First-principles data

| compound | symmetry | system | theory | γ_surf [J/m^2] |
|---|---|---|---|---|
| Ag8In7TcTe8Se8 | C2 | (100) surface | r2SCAN+rVV10 | 0.43 |